Computed values

V2Cr2GaSe8 [Imm2, orthorhombic], (110)-oriented surface, 15.1 Å film
functional: CHGNet 0.3.0 (machine-learned potential)
γ_surf: 0.14 J m-2

Ti2ZnN MAX phase, (10-10)-oriented surface, 12.9 Å film
functional: PET-MAD-S 1.6 (machine-learned potential)
γ_surf: 2.50 J m-2

Nb8Rh [I4/mmm, tetragonal], (110)-oriented surface, 13.7 Å film
functional: PBEsol
γ_surf: 2.64 J m-2

AuAgSn2 [P21/m, monoclinic], (010)-oriented surface, 4.3 Å film
functional: HSE06
remark: doubtful: it includes the strain energy of another functional's geometry
γ_surf: 0.51 J m-2

Ba2SiO2S2 [P21/m, monoclinic], (010)-oriented surface, 9.1 Å film
functional: r²SCAN
γ_surf: 0.53 J m-2

Mg6Si2N [Fm-3m, cubic], (111)-oriented surface, 4.9 Å film
functional: LDA
remark: doubtful: it includes the strain energy of another functional's geometry
γ_surf: 0.87 J m-2

Ti2Ru [Cmcm], (001) surface, 11.0 Å film
functional: HSE06
remark: doubtful: it includes the strain energy of another functional's geometry
γ_surf: 2.50 J m-2

CoNiSi [Pnma, orthorhombic], (001)-oriented surface, 7.0 Å film
functional: HISS
remark: doubtful: it includes the strain energy of another functional's geometry
γ_surf: 2.26 J m-2

LaAlGe2 [Cmcm, orthorhombic], (001)-oriented surface, 9.4 Å film
functional: LDA
remark: doubtful: it includes the strain energy of another functional's geometry
γ_surf: 0.61 J m-2

RhAu3Cu4 [C2/m], (100) surface, 10.0 Å film
functional: PET-MAD-S 1.6 (machine-learned potential)
γ_surf: 1.57 J m-2

V4Al3 [I4/mmm], (100) surface, 4.7 Å film
functional: LDA
remark: doubtful: it includes the strain energy of another functional's geometry
γ_surf: 2.58 J m-2

TaRu5Si4 [P4/mmm, tetragonal], (110)-oriented surface, 8.2 Å film
functional: HSE06
remark: doubtful: it includes the strain energy of another functional's geometry
γ_surf: 2.23 J m-2

Cu2InSe2S [Cc, monoclinic], (010)-oriented surface, 5.9 Å film
functional: HSE06
remark: doubtful: it includes the strain energy of another functional's geometry
γ_surf: 0.47 J m-2

Y3Zn2Si4 [C2/m], (001) surface, 15.7 Å film
functional: PBEsol
γ_surf: 1.29 J m-2

Mg2Ga [R32, rhombohedral], (10-10)-oriented surface, 9.2 Å film
functional: AM05
remark: doubtful: it includes the strain energy of another functional's geometry
γ_surf: 0.84 J m-2

RhPd2In6 [P-3m1, trigonal], (11-20)-oriented surface, 8.9 Å film
functional: r²SCAN
γ_surf: 0.93 J m-2